r2SCAN+rVV10 run on PdLa6Se5 (#12) finished: absorptive part of the interband relative permittivity at 0.5 eV = 53, absorptive part of the interband relative permittivity at 0.75 eV = 46, absorptive part of the interband relative permittivity at 1 eV = 36, absorptive part of the interband relative permittivity at 1.25 eV = 16, absorptive part of the interband relative permittivity at 1.5 eV = 6.8, absorptive part of the interband relative permittivity at 2 eV = 2.8
DFT-r2SCAN run on Sn3GaSr2 (#8) finished: absorptive part of the interband relative permittivity at 3 eV = 16, absorptive part of the interband relative permittivity at 5 eV = 5.6
DFT-r2SCAN run on Mg2Ga2Al3 (C2/m) finished: absorptive part of the interband relative permittivity at 3 eV = 15, absorptive part of the interband relative permittivity at 5 eV = 2.5
DFT-r2SCAN run on Ir2Hf2Mg (#127) finished: absorptive part of the interband relative permittivity at 3 eV = 17, absorptive part of the interband relative permittivity at 5 eV = 13
DFT-r2SCAN run on beta-Pd3Mg (#221) finished: absorptive part of the interband relative permittivity at 0.5 eV = 58, absorptive part of the interband relative permittivity at 0.75 eV = 47, absorptive part of the interband relative permittivity at 1 eV = 28, absorptive part of the interband relative permittivity at 1.25 eV = 17, absorptive part of the interband relative permittivity at 1.5 eV = 17, absorptive part of the interband relative permittivity at 2 eV = 16
DFT-r2SCAN run on Ga4Au3AgCa2 (#115) finished: absorptive part of the interband relative permittivity at 3 eV = 5.1, absorptive part of the interband relative permittivity at 5 eV = 6.1
DFT-r2SCAN run on Sn3AuCu4La2 (#115) finished: absorptive part of the interband relative permittivity at 3 eV = 10, absorptive part of the interband relative permittivity at 5 eV = 7.7
DFT-r2SCAN run on Cu5Pd7Y (#44) finished: absorptive part of the interband relative permittivity at 0.5 eV = 92, absorptive part of the interband relative permittivity at 0.75 eV = 41, absorptive part of the interband relative permittivity at 1 eV = 27, absorptive part of the interband relative permittivity at 1.25 eV = 25, absorptive part of the interband relative permittivity at 1.5 eV = 26, absorptive part of the interband relative permittivity at 2 eV = 19
DFT-r2SCAN run on InAuLa (#62) finished: absorptive part of the interband relative permittivity at 3 eV = 9.4, absorptive part of the interband relative permittivity at 5 eV = 7.1
DFT-r2SCAN run on RhVNb2 (#131) finished: absorptive part of the interband relative permittivity at 0.5 eV = 97, absorptive part of the interband relative permittivity at 0.75 eV = 84, absorptive part of the interband relative permittivity at 1 eV = 65, absorptive part of the interband relative permittivity at 1.25 eV = 62, absorptive part of the interband relative permittivity at 1.5 eV = 52, absorptive part of the interband relative permittivity at 2 eV = 37
DFT-r2SCAN run on Zn3Pt2Ge2 (#194) finished: absorptive part of the interband relative permittivity at 0.5 eV = 61, absorptive part of the interband relative permittivity at 0.75 eV = 50, absorptive part of the interband relative permittivity at 1 eV = 34, absorptive part of the interband relative permittivity at 1.25 eV = 21, absorptive part of the interband relative permittivity at 1.5 eV = 22, absorptive part of the interband relative permittivity at 2 eV = 22
DFT-r2SCAN run on Pt9Y2La (#166) finished: absorptive part of the interband relative permittivity at 0.5 eV = 75, absorptive part of the interband relative permittivity at 0.75 eV = 57, absorptive part of the interband relative permittivity at 1 eV = 42, absorptive part of the interband relative permittivity at 1.25 eV = 42, absorptive part of the interband relative permittivity at 1.5 eV = 34, absorptive part of the interband relative permittivity at 2 eV = 27
r2SCAN+rVV10 run on thulium antimonide (#221) finished: absorptive part of the interband relative permittivity at 3 eV = 14, absorptive part of the interband relative permittivity at 5 eV = 7.7
DFT-r2SCAN run on SrGaGe2 (P-3m1) finished: absorptive part of the interband relative permittivity at 0.5 eV = 6.2, absorptive part of the interband relative permittivity at 0.75 eV = 5.5, absorptive part of the interband relative permittivity at 1 eV = 5.2, absorptive part of the interband relative permittivity at 1.25 eV = 5.8, absorptive part of the interband relative permittivity at 1.5 eV = 12, absorptive part of the interband relative permittivity at 2 eV = 19
DFT-r2SCAN run on La2Ge3 (#71) finished: absorptive part of the interband relative permittivity at 3 eV = 14, absorptive part of the interband relative permittivity at 5 eV = 8.8
DFT-r2SCAN run on Mn5Nb4Ti (#123) finished: absorptive part of the interband relative permittivity at 0.5 eV = 16, absorptive part of the interband relative permittivity at 0.75 eV = 11, absorptive part of the interband relative permittivity at 1 eV = 17, absorptive part of the interband relative permittivity at 1.25 eV = 24, absorptive part of the interband relative permittivity at 1.5 eV = 33, absorptive part of the interband relative permittivity at 2 eV = 46
DFT-r2SCAN run on CaGe3 (R-3m) finished: absorptive part of the interband relative permittivity at 0.5 eV = 138, absorptive part of the interband relative permittivity at 0.75 eV = 79, absorptive part of the interband relative permittivity at 1 eV = 51, absorptive part of the interband relative permittivity at 1.25 eV = 36, absorptive part of the interband relative permittivity at 1.5 eV = 31, absorptive part of the interband relative permittivity at 2 eV = 21
DFT-r2SCAN run on YAlGe (I4/mmm) finished: absorptive part of the interband relative permittivity at 3 eV = 18, absorptive part of the interband relative permittivity at 5 eV = 11
DFT-r2SCAN run on GaCo4Fe3 (#123) finished: absorptive part of the interband relative permittivity at 3 eV = 19, absorptive part of the interband relative permittivity at 5 eV = 5.3
DFT-r2SCAN run on Sn3Cu2Ca2 (#63) finished: absorptive part of the interband relative permittivity at 3 eV = 15, absorptive part of the interband relative permittivity at 5 eV = 6.5
DFT-r2SCAN run on La5Sn3P (P63/mcm) finished: absorptive part of the interband relative permittivity at 3 eV = 11, absorptive part of the interband relative permittivity at 5 eV = 9.1
DFT-r2SCAN run on Au2Pd9Y (#123) finished: absorptive part of the interband relative permittivity at 3 eV = 12, absorptive part of the interband relative permittivity at 5 eV = 6.9
DFT-r2SCAN run on Bi3InPd12 (#123) finished: absorptive part of the interband relative permittivity at 0.5 eV = 35, absorptive part of the interband relative permittivity at 0.75 eV = 32, absorptive part of the interband relative permittivity at 1 eV = 41, absorptive part of the interband relative permittivity at 1.25 eV = 39, absorptive part of the interband relative permittivity at 1.5 eV = 39, absorptive part of the interband relative permittivity at 2 eV = 35
DFT-r2SCAN run on AlPdY2 (#225) finished: absorptive part of the interband relative permittivity at 3 eV = 7.5, absorptive part of the interband relative permittivity at 5 eV = 7.5
r2SCAN+rVV10 run on bismuth (#63) finished: absorptive part of the interband relative permittivity at 0.5 eV = 107, absorptive part of the interband relative permittivity at 0.75 eV = 54, absorptive part of the interband relative permittivity at 1 eV = 33, absorptive part of the interband relative permittivity at 1.25 eV = 21, absorptive part of the interband relative permittivity at 1.5 eV = 15, absorptive part of the interband relative permittivity at 2 eV = 11
DFT-r2SCAN run on Tm15S22 (#12) finished: absorptive part of the interband relative permittivity at 3 eV = 0.85, absorptive part of the interband relative permittivity at 5 eV = 8.2
DFT-r2SCAN run on Pd6LaB (#166) finished: absorptive part of the interband relative permittivity at 3 eV = 15, absorptive part of the interband relative permittivity at 5 eV = 8.1
r2SCAN+rVV10 run on La6As2TeSe3 (#12) finished: absorptive part of the interband relative permittivity at 3 eV = 4.4, absorptive part of the interband relative permittivity at 5 eV = 8.4
DFT-r2SCAN run on Au2GeP2 (#12) finished: absorptive part of the interband relative permittivity at 0.5 eV = 30, absorptive part of the interband relative permittivity at 0.75 eV = 23, absorptive part of the interband relative permittivity at 1 eV = 13, absorptive part of the interband relative permittivity at 1.25 eV = 11, absorptive part of the interband relative permittivity at 1.5 eV = 13, absorptive part of the interband relative permittivity at 2 eV = 15
DFT-r2SCAN run on Pt5BaGe2 (#71) finished: absorptive part of the interband relative permittivity at 3 eV = 10, absorptive part of the interband relative permittivity at 5 eV = 6.0
DFT-r2SCAN run on InAuBa (#187) finished: absorptive part of the interband relative permittivity at 3 eV = 2.4, absorptive part of the interband relative permittivity at 5 eV = 6.1
DFT-r2SCAN run on SrAuSn3 (Cmmm) finished: absorptive part of the interband relative permittivity at 3 eV = 12, absorptive part of the interband relative permittivity at 5 eV = 4.6